Compound, System, Method, Remark, Deformation energy of the substrate [eV], Adsorbate contribution to the deformation energy [eV], ΔE_int of the deformed adsorbate and slab [eV], Nonlocal dispersion contribution to the adsorption energy [eV]
"N,N'-dimethylacetamidine adsorbed on α-cristobalite SiO2(101) with 4.9 single silanols per nm²", "non-dissociative adsorption, θ = 0.61 nm⁻²", r2SCAN+rVV10, "at best metastable, as a reacted form is lower in r2SCAN+rVV10", 0.64, 0.06, -1.96, -0.35